Simulation summary

1. Pd₂Ta (space group Immm, orthorhombic): HISS (remark: without LO-TO splitting) top zone-centre optical mode 217 cm-1
2. TaVCo6 (space group Cmmm): r2SCAN (remark: doubtful; without LO-TO splitting) top zone-centre optical mode 256 cm-1
3. ordered Ta₀.₅Nb₁.₅Se (space group P4mm, tetragonal), (001) biaxial strain, ε = -1.5%: HSE06+D3(BJ) (remark: without LO-TO splitting) top zone-centre optical mode 279 cm-1
4. TiScNO₂ (space group I2₁2₁2₁, orthorhombic): HISS (remark: without LO-TO splitting) top zone-centre optical mode 931 cm-1
5. selenium oxydifluoride (space group Pca2₁, orthorhombic), at 2 gigapascals: rVV10 (remark: without LO-TO splitting) top zone-centre optical mode 858 cm-1
6. TlBa₂IO₆ (space group R3, rhombohedral), with the lattice vectors of Sr₂TlIO₆: r2SCAN (remark: without LO-TO splitting) top zone-centre optical mode 643 cm-1
7. PdCo₂Mn (space group P4mm, tetragonal), at 3 gigapascals: PET-OMat-S (machine-learned potential) (remark: without LO-TO splitting) top zone-centre optical mode 261 cm-1
8. W₂NbZrN₄ (space group Pmm2, orthorhombic): PET-OMat-S (machine-learned potential) (remark: without LO-TO splitting) top zone-centre optical mode 629 cm-1
9. SnAuPd (space group I4mm, tetragonal): HSE06 (remark: without LO-TO splitting) top zone-centre optical mode 147 cm-1
10. α-tin(II) sulfide (space group Pnma, orthorhombic), (010) biaxial strain, ε = +2.4%: PBEsol (remark: doubtful: it relaxed to a cell whose proportions differ from the given one's by over 8%; without LO-TO splitting) top zone-centre optical mode 271 cm-1
11. BaMgPd2Zn2 (space group P-3m1), +1% biaxial strain in the (11-20) plane, other dimensions held: HSE06 (remark: without LO-TO splitting) top zone-centre optical mode 228 cm-1
12. TaAgCl₆ (space group R3̄, rhombohedral), (0001) biaxial strain, ε = +1.5%: PBEsol (remark: without LO-TO splitting) top zone-centre optical mode 372 cm-1
13. MnCuAs (space group P4/nmm, tetragonal), (001) biaxial strain, ε = -1%: CHGNet 0.3.0 (machine-learned potential) (remark: not the ground state; without LO-TO splitting) top zone-centre optical mode 198 cm-1
14. L12 Pt₃Ti (space group Pm3̄m, cubic): PET-OMat-S (machine-learned potential) (remark: without LO-TO splitting) top zone-centre optical mode 168 cm-1
15. SrCu2Al3 (space group P6/mmm): HSE06 (remark: without LO-TO splitting) top zone-centre optical mode 366 cm-1
16. Zn₄BeSe₂Te₃ (space group Cm, monoclinic), at 3 gigapascals: r2SCAN (remark: without LO-TO splitting) top zone-centre optical mode 501 cm-1